Computed values

Crystal	System	Functional	Remark	Reaction Gibbs energy ΔrG at 25 °C [kJ mol⁻¹]
reaction producing Al(OH)2(NH2)(H2O) plus AlCl(OH)2(H2O) from Al(OH)2(NHAl(OH)2(H2O))(H2O) and HCl in aqueous medium	un-ionized molecules at 1 M in pure water, without explicit solvation	r2SCAN-D4/SMD//B3LYP-D4	checked against only a few measurements	-68.9
aqueous reaction Si(NH2)3(NHSi(NH2)3) + H3PO4 → Si(NH2)4 + Si(NH2)3(OP(O)(OH)2)	un-ionized molecules at 1 M in pure water, without explicit solvation	PBE0-D3(BJ)/SMD//B3LYP-D4	checked against only a few measurements	-80.1